Calculated properties

LiNbO<sub>3</sub> (R3m, #160)
functional: PBE0@PBE
theoretical smallest direct gap: 6.297 eV
experimental value: LiNbO3 (R3c): smallest direct gap 3.9 eV (single crystal, 298 K, direct transition)

Pb<sub>3</sub>HfTi<sub>2</sub>O<sub>9</sub> (Pmm2, #25)
functional: HSE03
theoretical smallest direct gap: 3.397 eV